* ML WSe2 in contact with HfSiS: r2SCAN+rVV10 with HSE06 band edges (remark: this method failed a lab check: a barrier's change between two contacts, against spectra) barrier height ΦBn 1.24 eV, barrier height ΦBp 0.509 eV
* V2C(010) (Pbcn)/B(10-11) (R-3m) interface: r2SCAN+rVV10 with HSE06 band edges (remark: this method failed a lab check: a barrier's change between two metals on one substrate) barrier height ΦBn 1.44 eV, barrier height ΦBp 0.61 eV
* MnPt(101) (P4/mmm)/TiO2(100) (P42/mnm) interface: r2SCAN+rVV10 with HSE06 band edges (remark: this method failed a lab check: a barrier's change between two metals on one substrate) barrier height ΦBn 0.55 eV, barrier height ΦBp 2.82 eV
* substitutional Zn on the Ga site at the As-terminated Al(001)/GaAs(001) interface, 1.56 × 10¹⁴ atoms per square centimeter: HSE06 (remark: an idealized interface; the same calculation in r2SCAN failed its lab check on Si and Ge) n-type Schottky barrier height 1.22 eV, p-type SBH 0.13 eV
* ScSe in contact with AlGaN2(000-1): r2SCAN with HSE06 band edges (remark: this method failed its lab check) barrier height ΦBn 1.51 eV, barrier height ΦBp 2.67 eV
* V3Rh in contact with Si(111): r2SCAN with HSE06 band edges (remark: this method failed its lab check) barrier height ΦBn 0.80 eV, barrier height ΦBp 0.32 eV
* Hf(0001)/zinc blende-structured BN(110) interface: r2SCAN+rVV10 with HSE06 band edges barrier height ΦBn 3.07 eV
* V on InAlP2(001): r2SCAN with HSE06 band edges (remark: this method failed a lab check: a barrier's change between two contacts on one III–V crystal; this method failed a lab check: a barrier's change between two nitrides or other such compounds on Si or Ge) barrier height ΦBn 1.07 eV, barrier height ΦBp 1.16 eV
* ErS in contact with Si(111): r2SCAN with HSE06 band edges (remark: this method failed its lab check; 4f levels left out) barrier height ΦBn 0.33 eV, barrier height ΦBp 0.78 eV
* TaS2(0001) (P63/mmc)/Ba2TiSi2O8(100) (P4bm) interface: r2SCAN+rVV10 with HSE06 band edges (remark: this method failed a lab check: a barrier's change between two metals on one substrate) barrier height ΦBn 2.18 eV, barrier height ΦBp 3.68 eV
* Fm-3m Ni(110) on R-3m RbDyO2(10-14): r2SCAN+rVV10 with HSE06 band edges (remark: this method failed a lab check: a barrier's change between two metals on one substrate; 4f levels left out) barrier height ΦBn 1.78 eV, barrier height ΦBp 3.26 eV
* RuO2 on GaN(10-10): r2SCAN with HSE06 band edges (remark: this method failed its lab check) barrier height ΦBn 1.73 eV, barrier height ΦBp 1.43 eV